C4 Hf1 Si2 W1 [#156], P3m1 order with 30% unlike pairs by DFT (r2SCAN) -> density 7.828 g cm⁻³, mean nearest-neighbour (NN) spacing 1.945 Å, unit-cell parameter a 3.219 Å, lattice parameter c 22.05 Å
Ca2 Pt4 Si3 Ta1 [#115] by DFT (r2SCAN) -> density 10.38 g cm⁻³, mean nearest-neighbour (NN) spacing 2.589 Å, unit-cell parameter a 4.136 Å, lattice parameter c 10.53 Å, mean first-shell distance ⟨R⟩ for the Pt site 2.505 Å
Cd2 La1 N1 Si1 [#63] by DFT (r2SCAN) -> density 6.766 g cm⁻³, mean nearest-neighbour (NN) spacing 2.422 Å, unit-cell parameter a 3.934 Å, length of lattice vector b 13.38 Å, lattice parameter c 7.568 Å, mean first-shell distance ⟨R⟩ for the Cd site 2.244 Å
Co2 Ge3 Ni1 [#123] by DFT (PBEsol) -> density 8.998 g cm⁻³, mean nearest-neighbour (NN) spacing 2.502 Å, unit-cell parameter a 2.881 Å, lattice parameter c 8.771 Å, ⟨d⟩ from the Ge site to its 8 NNs 2.507 Å
B2 F3 I3 [#174], at 1 GPa by HSE06+D3 -> density 3.528 g cm⁻³, mean nearest-neighbour (NN) spacing 1.710 Å, mean first-shell distance ⟨R⟩ for the F site 1.314 Å
Al1 Rh4 Sc2 Zn1 [#166] by DFT (r2SCAN) -> density 8.342 g cm⁻³, mean nearest-neighbour (NN) spacing 2.653 Å, unit-cell parameter a 4.372 Å, lattice parameter c 21.43 Å, ⟨d⟩ from the Al site to its 8 NNs 2.657 Å
Cs2 F6 In1 Rb1 [#225] by hybrid DFT (HSE06) -> density 4.431 g cm⁻³, mean nearest-neighbour (NN) spacing 2.404 Å, unit-cell parameter a 9.545 Å, ⟨d⟩ from the In site to its 6 NNs 2.081 Å
Ge1 Si2 Sn3 [#20] by hybrid DFT (HSE06) -> density 4.865 g cm⁻³, mean nearest-neighbour (NN) spacing 2.609 Å, unit-cell parameter a 6.044 Å, length of lattice vector b 18.13 Å, lattice parameter c 6.043 Å